Simulation summary

NiAs-type PtSn, $\mathrm{Si_{Sn}}$, 1 of 24 replaced; r²SCAN; electronic density of states near the Fermi level (within about 0.4 eV): 0.317 states/eV per atom
SrTi$_3$O$_7$ (space group #11); HSE; theoretical E$_{gap}$: 4.0 eV